First-principles data

Q: What does DFT (PBEsol) give for Sc2Cu3Zn intermetallic (P-3m1)?
A: The incompressibility is 106 GPa.

Task: estimate the PET-OMat-S+D3(BJ) (machine-learned potential) result for yttrium silver sulfide (YAgS2) (P2/m).
Answer: incompressibility 59 GPa

Q: What does EAM (force field) give for PtCuAg2 (P4mm) (remark: doubtful: it relaxed to a cell whose proportions differ from the given one's by over 8%)?
A: The incompressibility is 127 GPa.

Task: estimate the PET-OMAD-S (machine-learned potential) result for Nb3Mo4 intermetallic (R-3m).
Answer: incompressibility 211 GPa

Q: What does DFT (PBEsol) give for tellurium dioxide (Fdd2) (remark: doubtful: it relaxed to a cell whose proportions differ from the given one's by over 8%)?
A: The incompressibility is 37 GPa.
In experiments on TeO2 (tetragonal, P41212), the bulk modulus is 46.75 GPa (298 K, isothermal, Hill average from single-crystal constants, ultrasonic pulse).

Q: What does r2SCAN meta-GGA give for zirconium silicon selenide (P4/nmm)?
A: The incompressibility is 74 GPa.
When it is measured, the bulk modulus is 80 GPa (tetragonal P4/nmm, 298 K, Birch-Murnaghan fit, B0' = 16, high-pressure synchrotron XRD).

Task: estimate the PET-MAD-S 1.6+D3(BJ) (machine-learned potential) result for Al2SSe2 (Imm2).
Answer: incompressibility 37 GPa

Q: What does DFT (PBEsol) give for Nb4AlSiC2 (P-6m2)?
A: The incompressibility is 198 GPa.

Q: What does HISS give for Na2HgSiSe4 (I-42m)?
A: The incompressibility is 30 GPa.

Task: estimate the DFT (PBEsol) result for LaAuGa6 (P4/mmm).
Answer: incompressibility 84 GPa

Q: What does PET-OMat-S (machine-learned potential) give for gold tin antimonide (AuSnSb) (F-43m)?
A: The incompressibility is 68 GPa.

Q: What does PET-OMAD-S+D3(BJ) (machine-learned potential) give for Au4Se4BrCl3 (P1)?
A: The incompressibility is 27 GPa.